When the (110) surface of TiAuZn2 (F-43m) (4.4 Å film) is calculated with GGA-PBEsol, the surface energy is 1.36 J/m2.